Calculated properties

* BeZnPb2As4 (C2): DFT (r2SCAN) relative energy vs. I-42m ordering -4.708 meV atom⁻¹
* MoHfSeTe3 (#187): PET-OMAD-S (machine-learned potential) (remark: doubtful: it includes the strain energy of another functional's geometry) heat of formation -0.6 eV atom⁻¹
* RhAuRb2F6 (#225): PBEsol+DMFT maximum long-time d-shell magnetic moment in the paramagnetic phase 0.025 Bohr magnetons, largest instantaneous d-electron local moment 0.825 Bohr magnetons
* PbCuLa (#186), ε_biax = -1.5% in the (10-10) plane: hybrid DFT (HSE06) computed bandgap energy 0.0 eV
* B6As (R-3m): MS2 hole eff. mass (directional harmonic avg.) 0.579 m₀
* Mo2TaS4 (#12), using the VMo2S4 cell parameters: DFT (r2SCAN) mean distance to the closest neighbouring atom 2.413 Å, mean bond length between the Ta site and its 6 nearest neighbours 2.473 Å
* FeRhCaP2 (#119): DFT (LDA) heat of formation -1.0 eV atom⁻¹
* Sn4HfSe10 (#164), -4.5% uniaxial strain parallel to [1-100]: HSE06+D3 computed E_g (direct) 1.537 eV, strain-induced change in total energy 18.28 meV atom⁻¹, uniaxial stress (tension positive) -4.974 GPa
* Sn2InAg12 (#87): DFT (PBEsol) volume per atom 18 Å³/atom
* Ru2LuBP (#63): MACE-MPA-0 (machine-learned potential) (remark: without LO-TO splitting) highest Γ-point phonon frequency 852 cm^-1
* Al3CoRu2 (#123): PET-OMat-S (machine-learned potential) C44 120.5 GPa, VRH Poisson's ratio 0.272, polycrystalline P-wave velocity 6.597 km/s, polycrystalline transverse sound velocity 3.692 km/s, Debye temperature from elastic wave velocities 520.6 K
* Cu3Co2Hf3 (#189): DFT (r2SCAN) heat of formation -0.2 eV atom⁻¹